DFT results

Task: estimate the HSE result for Heusler HfPd2Sn in Fm-3m (-1.6% biaxial strain in the (001) plane).
Answer: DOS within ~0.2 eV of EF 0.297 states/eV per atom, ⟨vF⟩ 6.098 10⁵ m/s, strain-induced change in total energy -0.081 meV per atom and average in-plane stress (σxx + σyy)/2 (tensile > 0) 0.071 GPa

Q: What does GGA-PBEsol give for ordered Cd₀.₇₅Zn₀.₂₅Se in Amm2 (+2.4% shear strain between [010] and [100])?
A: The lowest zone-center optical phonon frequency (negative if imaginary) is 32.68 cm⁻¹.